Ru7Zr4Ge6 (space group Im-3m) by DFT-r2SCAN -> density 9.30 g/cm³, energy above competing phases -9 meV/atom, cohesive energy 5.98 eV/atom, states at Fermi level 0.24 per eV per atom